Al-to-Ti transfer of CH3CH(CH2)CH3 on Al-terminated Al3Ti(110) (Al(CH3CH(CH2)CH3)3Br* + TiBr3* → Al(CH3CH(CH2)CH3)2Br* + Ti(CH3CH(CH2)CH3)Br3*) / harmonic transition-state theory on rev-vdW-DF2 (remark: this method missed its lab check on barriers; the program warned about an electronic state) / 200 °C forward rate constant per site at unit coverages, log10(k/s⁻¹) 5.1 / 300 °C forward rate constant per site at unit coverages, log10(k/s⁻¹) 6.3 / 400 °C forward rate constant per site at unit coverages, log10(k/s⁻¹) 7.2
the reaction Ru(acac)2(CO)2(g) + 2 CH3OH(g) → Ru(s) + 9/2 C2H4(g) + 3 CO2(g) + 2 HCHO(g), acac: acetylacetonate / ωB97M(2) with measured sublimation enthalpies (remark: the same calculation in ωB97M-V missed its lab check) / reaction enthalpy at 298 K 3.95 eV
an O vacancy holding one H in amorphous In-Zn oxide (In:Zn = 1:5) / HISS (remark: a learned potential made the glass; not checked against measurements) / site-to-site variation (standard deviation) of the reaction energy per H, vacancy (q = 0) filled from H2 gas to give the filled vacancy (q = +1), Fermi level at CBM 0.40 eV / site-to-site variation (standard deviation) of the reaction energy per H, vacancy (q = +2) filled from H2 gas to give the filled vacancy (q = +1), Fermi level at CBM 0.47 eV
the reaction AlCl3* → AlCl2* + Cl* on Al/Ni-terminated NiAl(110) / RPBE//rev-vdW-DF2 / activation energy from the adsorbed reactant 0.47 eV / transition-state energy relative to the gas-phase reactant -0.32 eV
low-density amorphous InGaZnO4 (5.24 g/cm³), O atom (neighbours Ga at 1.80 Å (which has 4 O), Zn at 1.92 Å (4 O), Zn at 1.94 Å (2 O); 2.68 Å from the defect) at an O vacancy (charge 0; the missing O was bonded to 1 Ga and 2 Zn; nearest metals Zn at 1.4 Å, Zn at 1.6 Å, Ga at 1.6 Å, Zn at 3.5 Å and Ga at 3.6 Å) / LAK with a full core hole on r2SCAN geometries (remark: such values missed their lab check; a learned potential made the glass) / change in oxygen K-edge X-ray absorption onset energy from that of the same atom without the defect -0.11 eV / centre-of-gravity shift of the O K-edge absorption spectrum with respect to the same atom in the defect-free cell 0.10 eV
InAs, carbon-for-arsenic substitution, 1×10²⁰ cm⁻³ of defects in the -1 charge state, neglecting phonon-carrier scattering / r2SCAN + T-matrix and Boltzmann transport (remark: this method missed its lab check on dopants that give free carriers; the host's gap nearly or wholly closes in this functional) / mode-averaged phonon scattering rate at 0.5 THz due solely to defect-induced mass disorder 0.018 ns⁻¹ / mode-averaged phonon scattering rate at 1 THz due solely to defect-induced mass disorder 0.38 ns⁻¹ / mode-averaged phonon scattering rate at 1.5 THz due solely to defect-induced mass disorder 4.1 ns⁻¹ / mode-averaged phonon scattering rate at 2 THz due solely to defect-induced mass disorder 8.4 ns⁻¹
a-In–Ga–Zn–O with cation ratio In:Ga:Zn = 1:2:1, O atom (bonded to 1 Ga and 3 Zn; 3.53 Å from the defect) at an O vacancy holding one H (charge -1; as H on metal; the missing O was bonded to 3 Ga; nearest metals Ga at 1.4 Å, Zn at 2.0 Å, Ga at 2.3 Å, Zn at 3.0 Å and Ga at 3.2 Å) / r2SCAN (remark: such values missed their lab check; a learned potential made the glass; metals trap two of the electrons, and in HSE06 such forms are almost never as stable as charge +1) / ¹⁷O quadrupolar coupling constant C_Q -2.18 MHz / asymmetry parameter η of the electric field gradient tensor 0.42
(100) slab in vacuum with 6 cation layers cleaved from bulk θ-Al2O3 (space group C2/m), indexed on a 11.8 × 2.9 × 5.6 Å cell, 2×1 cell, with 1 × (O replaced by 2 F) on each face per 33 Å² cell / one-shot HSE06 on r2SCAN+rVV10 orbitals and geometries (remark: not checked against measurements; the k-mesh can miss a band edge) / energy from the valence band maximum to the vacuum level (average of both surfaces) 10.32 eV / electron affinity averaged over both surfaces 3.84 eV / calculated bandgap (counting any surface states) 6.48 eV
Si, substitutional zinc, net spin moment: 1 μB for charge -1, 0 μB for charge -2 / DD-r2SCAN + one-dimensional multiphonon theory with HSE06 coupling (remark: the carrier changes its orbital on the way; this level is far from its measurements; other routes probably dominate; such values missed their lab check badly, and real capture can be far faster) / electron capture cross-section σ_n at 300 K via direct multiphonon emission, defect charge q = -1 before capture 7.5e-20 cm²
gaseous Ga(SiH3)2, name: bis(silyl)gallium / binary-encounter-Bethe (BEB) theory on Hartree-Fock orbitals with an ωB97M-V threshold (remark: not checked against measurements) / total electron impact ionisation cross-section at 8 eV 0.211 Å² / total electron impact ionisation cross-section at 10 eV 0.758 Å² / total electron impact ionisation cross-section at 12 eV 1.53 Å² / total electron impact ionisation cross-section at 15 eV 3.29 Å² / total electron impact ionisation cross-section at 20 eV 6.43 Å² / total electron impact ionisation cross-section at 30 eV 10.3 Å²
W (110), bare, reaction [C2H5O]* + Ru(EtCp)2 → EtCp* + [C2H5O]Ru(EtCp) (Ru(EtCp)2 = bis(ethylcyclopentadienyl)ruthenium) at a full inhibitor layer of ethanol (bound by EtOH → C2H5O* + ½ H2; 6.7 per nm²), in-plane cell area 1.48 nm² / r2SCAN+rVV10 (remark: not checked against measurements; an inhibitor lifts off the surface, over an unknown barrier; from a constrained structure, not a true saddle) / TS energy relative to separated reactants 4.69 eV / activation energy E_a referenced to the adsorbed state 5.34 eV
gaseous Fe(C4H6)(CO), name: (butadiene)(carbonyl)iron / ωB97M-V without VV10//ωB97X-D3(BJ) (remark: spin-contaminated) / dipole moment μ 1.84 D
gas-phase reaction Zn(OtBu)2 + HF → ZnF(OtBu) + tBuOH / CCSD(T)//PBE0-D3(BJ) (remark: not checked against measurements) / ΔH_rxn at 298 K -16.6 kJ mol⁻¹
cleavage of the Si–N bond in the silicon nitride model cluster Si(NHSiH3)2F-NHSiH3 by aqueous HF2⁻ in the presence of NH4⁺, 3 additional explicit water molecules, 1 M preassociated etchant, associative pathway / r2SCAN-D4/SMD//B3LYP-D4 (remark: this method missed its lab check; ωB97M-V's Si-N barriers are far below those from measured etch rates) / free energy of activation ΔG_act (25 °C, max. rise from reactants or any prior minimum) 40.1 kJ mol⁻¹ / per-bond log10 TST rate (rate in s⁻¹) for 1 M preassociated etchant at T = 25 °C 5.8
β-Ga2O3 (space group C2/m) doped with 6.3×10²⁰ cm⁻³ Ta substituting for 1.67% of the Ga, uncharged dopants in a regular array, each next to 6 oxygen atoms, r2SCAN lattice as before doping, SOC ignored / TASK on r2SCAN geometries (remark: not checked against measurements) / electron–dopant coupling strength (RMS matrix element × cell volume, Δk = 0.56 Å⁻¹, 0.92 eV from the CB edge) 7 eV Å³
gaseous NsBu2, name: di-sec-butylaminyl radical / ωB97X-D3(BJ) / highest spin population of a single CH3 unit from Hirshfeld analysis 0.06 / Hirshfeld spin population of each CH2 fragment 0.01 / Hirshfeld spin population of each CH fragment 0.05 / integrated spin density on the N atom (Hirshfeld partitioning) 0.74
Pca2_1 HfO2 (100) slab in vacuum (6 cation layers), polar axis c, 1×2 cell, bare, doped with 1 Ti for Hf per 51 Å² cell, dopants in the outermost cation layer / r2SCAN+rVV10 (remark: not checked against measurements; the k-mesh can miss a band edge) / vacuum level on the side nearer the dopants minus the valence band edge energy 8.49 eV / ionization potential on the side away from the dopants 7.66 eV / electron affinity χ on the dopant side 4.32 eV / electron affinity E_ea of the film face away from the dopants 3.49 eV / calculated bandgap (counting any surface states) 4.17 eV
a free-standing (112) film of 4 cation layers cut from tetragonal (P42/nmc) Hf0.5Zr0.5O2, indexed on a 3.6 × 3.6 × 5.2 Å cell, Hf and Zr in alternate planes, bare / r2SCAN+rVV10 (remark: not checked against measurements; the film left that phase as it relaxed, and what it became depends on the search; the k-mesh can miss a band edge) / energy from the valence band maximum to the vacuum level (average of both surfaces) 5.70 eV / electron affinity averaged over both surfaces 1.91 eV / calculated bandgap (counting any surface states) 3.79 eV
RuTaB in Pmma, r2SCAN-relaxed structure, b < c < a / LAK + Boltzmann transport with a constant mean free path (remark: not checked against measurements) / transverse orbital magnetoresistance ratio averaged over three axes for field times mean free path of 100 T nm 2.1 % / transverse orbital magnetoresistance ratio averaged over three axes for field times mean free path of 1000 T nm 56 % / longitudinal orbital magnetoresistance Δρ/ρ at Bℓ = 100 T nm, averaged over three axes 0.86 % / longitudinal orbital magnetoresistance Δρ/ρ at Bℓ = 1000 T nm, averaged over three axes 12 %
surface-bound atomic nitrogen on copper (111), N coverage 2.0 atoms/nm², lowest-energy site / rev-vdW-DF2 / frequency ν of the softest of the three localized N modes with the host held fixed 448 cm-1 / intermediate frequency among the three frozen-host vibrational modes of the nitrogen atom 453 cm-1 / frequency ν of the stiffest of the three localized N modes with the host held fixed 476 cm-1
one Ar atom on free-standing monolayer h-BN with a four-atom hole (one N and its three neighbours) whose 6 rim atoms each carry one H / HSE06-D3(BJ) on r2SCAN+rVV10 geometries (remark: r2SCAN+rVV10 missed its lab check on the few such cases measured; partly strain, at r2SCAN+rVV10's lattice constant) / ΔE (free gas → permeation TS) 1.81 eV / diffusion barrier through the sheet, starting from the physisorption site 1.93 eV
adsorbed PF5 on alpha-cristobalite SiO2(101), 4.9 single SiOH/nm², intact molecule, surface coverage 0.61 nm^-2 / r2SCAN+rVV10 (remark: at best metastable, as a reacted form is lower in r2SCAN+rVV10) / adsorbate net charge from Bader analysis -0.11 e / change in vacuum level on adsorption 0.47 eV
gas-phase reaction SiF(CH3)3 → Si(CH2)(CH3)2 + HF / transition-state theory on ωB97M-V//PBE0-D3(BJ) with Lindemann falloff (remark: this method missed its lab check on main-group rates; the saddle lies below the separated products) / log10 k(T, p) in s⁻¹ for T = 300 °C, p = 100 Pa, bath gas N2 -17.1
zinc-blende GeSi in F-43m, lithium-for-germanium substitution / r2SCAN with HSE06 band edges (remark: not converged with the cell's size; a charge may not be stable) / (−1/−2) charge transition level above the VBM 0.85 eV / (−1/−2) charge transition level below the CBM 0.25 eV